We ran r2SCAN+rVV10 + harmonic transition-state theory on rescaled r2SCAN geometries and vibrations on Cl migration by the interstitial mechanism in TaN (space group P-6m2) (at rest Cl takes a site of N and pushes that atom out, in the fastest direction, along [001]) (remark: not checked against measurements; the small cell strains the interstitial, raising its energy; the small cell strains the saddle, raising its energy; a lower path may have been missed; most of the impurity would be trapped at vacancies, so a measured diffusivity would be lower; reaching this path from the most stable site may cost more) and found that its log10 of the diffusion coefficient in m²/s at 100 °C is -62.4, its log10 of the diffusion coefficient in m²/s at 400 °C is -37.6, its log10 of the diffusion coefficient in m²/s at 800 °C is -26.1, its diffusion activation energy Q (from the slope of the Arrhenius plot at 400 °C) is 4.11 eV and its common logarithm of the diffusion frequency factor D₀ in m²/s at 400 °C is -6.8.